Computed values

H4CoO2Br2 [C2/m, No. 12], neutral interstitial krypton atom (Kr(i)), 27-atom cell by HSE06 → theoretical gap between the highest occupied and lowest unoccupied levels 3.631 eV, total magnetization of the cell 9 Bohr magnetons, max. atomic spin moment m_s 2.622 Bohr magnetons
BiSe2 (bismuth diselenide) [C2/m, No. 12], freestanding sheet, 3 layers by LDA → IP 5.03 eV
Mg3Y2Au2 [Cmmm, No. 65] by r2SCAN → D(E) averaged from about 0.4 eV below to about 0.4 eV above E_F 0.546 states/eV per atom
ZrInSeS [R3m, No. 160], hafnium replacing zirconium (Hf(Zr)), 1 in 7 by HSE06 (remark: doubtful: the cells may differ in a second way, such as a distortion that only some of them made, so their differences needn't come from the stated change) → energy of substitution -0.10 eV
NbWMoS6 [P3m1, No. 156], selenium replacing sulfur (Se(S)) (site 1 of 6), 1 in 24 by GFN1-xTB (tight binding) (remark: doubtful: it relaxed to a cell whose proportions differ from the given one's by over 8%) → D(E) averaged from about 0.4 eV below to about 0.4 eV above E_F 0.340 states/eV per atom
Ti4Fe5Al [P4/mmm, No. 123], neutral vacancy on the titanium sublattice (V(Ti)) (14-fold site), 40-atom cell by r2SCAN → D(E) averaged from about 0.4 eV below to about 0.4 eV above E_F 0.429 states/eV per atom, spin polarization near the Fermi level -31.65 %, total magnetization of the cell 6.391 Bohr magnetons, max. atomic spin moment m_s 2.197 Bohr magnetons
Pd2Ni [C2/m], (100) surface, 9.8 Å film by MEAM (force field) → surface formation energy 1.64 J/m²
La4Y2O9 [Cm, No. 8], neutral vacancy on the oxygen sublattice (V(O)) (site 9 of 9), 30-atom cell, from the pure elements by SevenNet-l3i5+D3(BJ) (machine-learned potential) → formation energy E_f 6.81 eV